According to optB88-vdW//rev-vdW-DF2, the reaction Ru(cymene)* → Ru(cyclo[C(C(CH3)2)CHCHC(CH3)CHCH])* + H* on Ru(10-11) (cymene: p-cymene) (remark: the same calculation in rev-vdW-DF2 missed its lab check) has an activation barrier from the adsorbed reactant of 0.84 eV.

According to r²SCAN+rVV10//rev-vdW-DF2, the dissociation of adsorbed CH3OH into adsorbed CH2OH and H on Br-precovered Mo(110) (6.2 Br atoms per nm²) (1.12 nm² surface supercell) (remark: the same calculation in rev-vdW-DF2 missed its lab check on clean surfaces' barriers) has an activation barrier from the adsorbed reactant of 1.04 eV, a reverse activation barrier from the separately adsorbed products of 1.11 eV and an energy of the transition state less that on the clean surface, both relative to the gas of 0.36 eV.

At the rev-vdW-DF2 level, the reaction Rh(EtCp)(chd)* → Rh(cyclo[CH2CHCHCHCHCH])(EtCp)* + H* on Rh(111) (chd: 1,3-cyclohexadiene) (remark: this method missed its lab check) shows an activation barrier from the adsorbed reactant of 0.77 eV and an energy of the transition state relative to the gas-phase reactant of -0.73 eV.